## trigonal yttrium scandium iridium oxide (YScIrO6) (P-31c)
r²SCAN with spin–orbit coupling results
MAE density: 5.01 MJ/m³
magnetocrystalline anisotropy (MCA): 3.6 meV per magnetic atom